First-principles data

formula; symmetry; case; theory; remark; result
low-density a-InGaZnO4 model with ρ = 5.53 g·cm⁻³; -; "In atom (with a share of the trapped electrons; neighbours O at 2.13, 2.23 and 2.30 Å; nearest metal Zn at 2.82 Å; 4.48 Å from the defect) at interstitial H (charge -1; as a hydroxyl; nearest metals Zn at 2.3 Å, Zn at 2.4 Å, Ga at 3.0 Å, In at 3.0 Å and Zn at 3.0 Å)"; r²SCAN; "such values missed their lab check, which had only other elements; a learned potential made the glass; metals trap two of the electrons, and in HSE06 such forms are almost never as stable as charge +1; includes a lasting rearrangement of the glass; the sign means little, as η is near 1"; "quadrupole coupling C_Q of ¹¹⁵In -311 MHz; field-gradient asymmetry η 0.96"
thermal atomic layer deposition of Ni2Si by sequential exposure to NiCl2, SiHCl3 and H2 on the Ni-terminated (100) surface of δ-Ni2Si (lattice parameters b < a < c); -; doses: 10 Pa for 2 s then 100 Pa for 10 s then 100 Pa for 10 s, with 5 s purges; a mean-field microkinetic model on rev-vdW-DF2 (worse than guessing on published processes); "this model missed its lab check; growth from the precursor alone may be false; saturation is unsure, as dense layers rebuild the surface; self-limited growth; the amount may depend on the film's assumed reach; growth may be false, as a reactant would probably just condense"; "net Ni growth per cycle (100 °C) 2.6 atoms/nm²; net Si growth per cycle (100 °C) 1.3 atoms/nm²; net Ni growth per cycle (200 °C) 19 atoms/nm²; net Si growth per cycle (200 °C) 13 atoms/nm²"
gaseous CH3CHNCH(CH3)CH2CH3; -; -; ωB97M-V//ωB97X-D3(BJ); not checked against measurements; adiabatic ionization energy 8.41 eV
a-In–Ga–Zn–O with cation ratio In:Ga:Zn = 2:1:3; -; "O atom (neighbours Zn at 1.91 Å (which has 3 O), Zn at 1.92 Å (5 O), Zn at 1.96 Å (5 O), Zn at 2.36 Å (4 O); 2.6 Å from the defect) at interstitial H (charge 0; as H on metal; nearest metals Zn at 1.7 Å, Zn at 1.8 Å, Zn at 2.1 Å, Zn at 3.5 Å and Ga at 3.5 Å)"; HSE06 on r2SCAN geometries; "a learned potential made the glass; the structure isn't a minimum in HSE06; this form is never the stable one in HSE06"; "isotropic ¹⁷O hyperfine coupling -19.8 MHz; principal ¹⁷O hyperfine value (smallest in size) 5.5 MHz; principal ¹⁷O hyperfine value (middle in size) 5.7 MHz; principal ¹⁷O hyperfine value (largest in size) -70.6 MHz"
α-quartz SiO2(0001) with 9.7 geminal silanols per nm², after replacing 6.3 OH per nm² by F; -; removal of one surface atom as SiF4(g), 1.44 nm² cell; rev-vdW-DF2//r2SCAN+rVV10; "not checked against measurements; an upper bound"; removal energy (at the easiest site found, with any ligands taken from the surface) 3.01 eV
reaction Ru(C6H6)(chd)* → Ru(chd)* + C6H6* on Ru(0001) precovered with 7.5 NH per nm²; -; 1.59 nm² cell, chd: 1,3-cyclohexadiene; RPBE//rev-vdW-DF2; "the path may rise further; only an estimate, as no saddle converged; the reactant is unbound in this method, so this means little"; activation barrier from the adsorbed reactant 2.03 eV
neutral complex [Zr(C2O4)(OH)2(H2O)3] in water; -; "pentagonal bipyramidal, singlet, ligand bound by 2 carboxyl O; ligand, in any protonation state: oxalate"; ωB97M-V/SMD//B3LYP-D4 with 12 explicit outer waters; -; total intrinsic atomic orbital charge on the outer waters 0.19 e
CH3F on clean α-Al2O3(0001); -; coverage 0.73 per nm², intact; r2SCAN+rVV10; -; "net Bader charge on the adsorbate -0.01 e; vacuum level shift on adsorption -0.51 eV"
otherwise H-covered 4H-SiC(000-1) with bilayer steps; -; "reaction SiH2(g) → SiH2* (addition to dangling bonds; the Si atom bridges the two sites) at an atom of a step's edge and the lower terrace's nearest (bare Si and bare C), 2.62 nm² cell"; r2SCAN+rVV10; -; "length of the new Si-Si bond in the product 2.48 Å; length of the new Si-C bond in the product 1.93 Å"
the reaction AlH2* + CuI* → AlH2I* + Cu* on Cu(111); -; -; r2SCAN+rVV10//rev-vdW-DF2; "the same calculation in rev-vdW-DF2 missed its lab check; close to its periodic image, so may depend on the cell's size; a lower minimum lies just before the saddle; the top lies below the separated reactants or products"; activation barrier from the separately adsorbed reactants -0.06 eV
polar Pca2₁ ZrO2 containing Ca on 3.12% of cation sites together with compensating O-site vacancies on 1.56% of O sites; -; (001) film at -1% biaxial strain, one quasi-random Zr31CaO63 cell, single domain, axis 1 the long one and 3 along the polarization as counted from fluorite; DFT-LDA; not checked against measurements; piezoelectric constant d33,f of a clamped film (along its normal) -3.49 pm/V
clean (010)-oriented NiSi surface (Pnma convention, b shorter than a and c); -; "O atom (bonded to Mo, and to Si of the surface; one of 2 alike) of intact adsorbed MoO2Cl2, coverage 0.89 per nm²"; PBEsol ΔSCF on r2SCAN+rVV10 geometries; "its lab check passed, but had no case like this; the thin slab distorts; the surface is metastable, as it has a lower form"; core-level O 1s binding energy (from the Fermi level, calibrated to one measured line) 530.24 eV
clean NiAl(110); -; F atom (bonded to Al of the surface) of reacted NF3 (split into N (on Al and Ni) and 3 × F (on Al)), coverage 1.08 per nm²; r2SCAN ΔSCF on r2SCAN+rVV10 geometries; "its lab check passed, but had no case like this; other products may be lower"; core-level F 1s binding energy (from the Fermi level, calibrated to one measured line) 683.48 eV
gas-phase reaction Ta(NtBu)Et3 → Ta(NtBu)Et2 + Et; -; -; r2SCAN-D4//PBE0-D3(BJ); -; bond dissociation enthalpy at 298 K 285.9 kJ/mol
one Bi atom on free-standing monolayer 1H-MoS2 with a vacancy of one Mo and all its six S neighbours; -; where it lands, in a periodic sheet of 74 atoms; r2SCAN+rVV10; -; "highest filled level relative to the vacuum (on the atom's side) -5.64 eV; lowest empty level relative to the vacuum (on the atom's side) -5.47 eV"
WC; P-6m2; free-standing 0.87 nm diameter [0001] nanowire, 16 atoms per repeat, as W8C8; r²SCAN; "this method missed its lab check on elements' work functions; magnetic here, unlike the bulk, perhaps spuriously"; work function 4.84 eV